First-principles data

According to HSE, As on N's site in wurtzite AlN [P63mc] (charge +2, spin 1, about Cs symmetry, nucleus: Al with 3 N at 1.83 to 1.85 Å and 1 As at 2.37 Å, 2.37 Å from the atom with the most spin, mean of 2 alike) (remark: the isotropic part lacks core polarization) has an isotropic ²⁷Al HFCC of -9.14 MHz and a ²⁷Al dipolar hyperfine coupling b (A_∥ = a_iso + 2b) of 5.20 MHz.

At the r2SCAN on HSE06 geometries level, a vacancy of O next to interstitial H in alpha-Al2O3 [R-3c] (charge 0, spin 1/2, about C1 symmetry, nucleus: Al with 1 H at 1.65 Å and 5 O at 1.85 to 2.00 Å, 3.43 Å from the atom with the most spin) (remark: this charge is never the stable one; the isotropic part lacks core polarization) shows an isotropic ²⁷Al HFCC of 245 MHz and a ²⁷Al dipolar hyperfine coupling b (A_∥ = a_iso + 2b) of 11.5 MHz.